Simulation summary

formula & symmetry & case & functional & remark & formation energy E$_{f}$ [eV] \\
\hline
Pb3 Se2 Sn1 Te2 & #160 & point defect Te$_{Se}^{0}$ (next to 6 Pb), relative to the pure elements, supercell of 32 atoms & DFT-r2SCAN & - & 0.43 \\
Bi1 Ge1 Sb1 Te4 & #3 & point defect Sb$_{Bi}^{0}$ (site 1 of 2), relative to the pure elements, supercell of 28 atoms & DFT (LDA) & doubtful: it includes the strain energy of another functional's geometry & 0.27 \\
Ag1 H1 S1 & #12 & point defect O$_{i}^{0}$, relative to the pure elements, supercell of 24 atoms & DFT-PBEsol & - & -0.70 \\
Cu1 Hf1 Mg1 Zn1 & #216 & point defect Hf$_{Cu}^{0}$, relative to the pure elements, supercell of 32 atoms & DFT-HSE06 & doubtful: it includes the strain energy of another functional's geometry & 2.25 \\